First-principles data

r²SCAN+rVV10 predicts that Si-Hf-Y-O glass (cation ratio Si:Hf:Y = 47:32:21) (remark: a learned potential made the glass; this method failed its lab check; its conductivities tend to be low) has a Allen-Feldman thermal conductivity (100 K) of 0.354 W/(m K), a Allen-Feldman thermal conductivity (150 K) of 0.475 W/(m K), a Allen-Feldman thermal conductivity (200 K) of 0.559 W/(m K), a Allen-Feldman thermal conductivity (250 K) of 0.620 W/(m K), a Allen-Feldman thermal conductivity (400 K) of 0.726 W/(m K) and a Allen-Feldman thermal conductivity (500 K) of 0.763 W/(m K).
r²SCAN+rVV10 predicts that amorphous B69Ca31 oxide (remark: a learned potential made the glass; this method failed its lab check; its conductivities tend to be low) has a Allen-Feldman thermal conductivity (600 K) of 0.887 W/(m K).
r²SCAN+rVV10 predicts that amorphous In71Al22Zn7 oxide (remark: a learned potential made the glass; this method failed its lab check; its conductivities tend to be low) has a Allen-Feldman thermal conductivity (600 K) of 0.886 W/(m K).
r²SCAN+rVV10 gives Y-doped ZrO2 glass (13 cation % Y) (remark: a learned potential made the glass) an electronic dielectric constant of 4.73 and a static dielectric constant of 24.1.